First-principles data

crystal; space group; functional; E_f [eV/atom]
Tl₈Cd₃Zn₉Te₁₆; P2; r2SCAN meta-GGA; -0.46
BaGa₂O₄ (barium gallate); Cm; r2SCANh; -2.46